Simulation summary

1. six-coordinate site of α-AlF$_{3}$(01$\bar{1}$2), reaction Al(CF3COO)2* + F* → Al vacancy + AlF(CF3COO)2(g) at a top Al atom (originally bonded to 6 F), 1.92 nm² supercell: ωB97M-V//r²SCAN+rVV10 (remark: not checked against measurements; a state may be metastable) etch product desorption energy 6.64 eV
2. NiF2(110), reaction Ni(NH3)* + 2 F* → Ni vacancy + NiF2(NH3)(g) at a top Ni atom (originally bonded to 5 F), 1.20 nm² cell: RPBE//r²SCAN+rVV10 (remark: not checked against measurements) etch product desorption energy 3.03 eV
3. amorphous ZrF$_{4}$, reaction Zr(NMe2)3* + F* → Zr vacancy + ZrF(NMe2)3(g) at a top Zr atom (originally bonded to 6 F), 1.39 nm² supercell: RPBE//r²SCAN+rVV10 (remark: not checked against measurements; a state may be metastable; one site of one small amorphous model) etch product desorption energy 0.90 eV
4. fluorinated α-Al$_{2}$O$_{3}$ (0001) surface with an F coverage of 15.3 nm⁻², reaction Al(dmae)3* → Al vacancy + Al(dmae)3(g) (dmae = 2-dimethylaminoethoxide) at a top Al atom (originally bonded to 3 O and 3 F), 1.37 nm² supercell: r²SCAN+rVV10 (remark: not checked against measurements; a state may be metastable; crowded by its periodic images) etch product desorption energy 3.37 eV
5. MnCl2(10-14), reaction Mn(HCOO)* + Cl* → Mn vacancy + MnCl(HCOO)(g) at a top Mn atom (originally bonded to 5 Cl), 1.58 nm² cell: RPBE//r²SCAN+rVV10 (remark: not checked against measurements) etch product desorption energy 0.96 eV
6. SnF4(001), reaction Sn(NMe2)4* → Sn vacancy + Sn(NMe2)4(g) at a top Sn atom (originally bonded to 6 F), 1.65 nm² cell: RPBE//r²SCAN+rVV10 (remark: not checked against measurements; a state may be metastable) etch product desorption energy 1.18 eV
7. Fe(110) surface with an adatom, reaction Fe(CH3COO)2* → Fe(CH3COO)2(g) at the added Fe atom (originally bonded to 4 Fe), 1.44 nm² supercell: r²SCAN+rVV10 (remark: not checked against measurements; a state may be metastable; its electronic state is in doubt) etch product desorption energy 4.56 eV
8. SrF$_{2}$(111), reaction Sr(dmae)2* → Sr vacancy + Sr(dmae)2(g) (dmae = 2-dimethylaminoethoxide) at a top Sr atom (originally bonded to 7 F), 1.29 nm² supercell: RPBE//r²SCAN+rVV10 (remark: not checked against measurements; crowded by its periodic images) etch product desorption energy 4.00 eV
9. adsorbate-free rutile-type GeO$_{2}$(110), reaction Ge(HCOO)4* + 4 H* (on O) → Ge vacancy holding 4 H + Ge(HCOO)4(g) at a top Ge atom (originally bonded to 5 O), 1.43 nm² supercell: HSE06-D3(BJ)//r²SCAN+rVV10 (remark: not checked against measurements; a state may be metastable; sensitive to the slab's thickness) etch product desorption energy 2.63 eV
10. CuBr(110), reaction Cu(CO)* + Br* → Cu vacancy + CuBr(CO)(g) at a top Cu atom (originally bonded to 3 Br), 1.78 nm² supercell: HSE06-D3(BJ)//r²SCAN+rVV10 (remark: not checked against measurements; the whole slab distorted, so it may not be the real surface) etch product desorption energy 2.16 eV
11. CoCl$_{2}$(10$\bar{1}$4), reaction Co(NMe2)2* → Co vacancy + Co(NMe2)2(g) at a top Co atom (originally bonded to 5 Cl), 1.49 nm² supercell: RPBE//r²SCAN+rVV10 (remark: not checked against measurements; its electronic state is in doubt) etch product desorption energy 0.69 eV
12. LaCl$_{3}$(10$\bar{1}$0), reaction La(SCH3)3* → La vacancy + La(SCH3)3(g) at a top La atom (originally bonded to 8 Cl), 1.96 nm² supercell: r²SCAN+rVV10 (remark: not checked against measurements) etch product desorption energy 6.12 eV